pristine silver (111) substrate, surface Ag atom (bonded to 9 Ag, and to O of the adsorbate; level with the adsorbate-free surface's top heavy atom; one of 3 alike) beside the adsorbed product of the step H2O → OH* + H* (H2O dissociates at a bond to H), coverage 0.87 per nm²; r²SCAN ΔSCF on r²SCAN+rVV10 geometries (remark: the product may have lower forms); Ag 3d5/2 BE (vs. E<sub>F</sub>, one-point calibration to experiment): 367.91 eV; Ag 3d5/2 BE shift from the substrate signal: -0.40 eV; Ag 3d5/2 CLS in the initial-state approximation, relative to the substrate peak: -0.50 eV; relaxation contribution to the Ag 3d5/2 chemical shift with respect to the substrate peak: 0.10 eV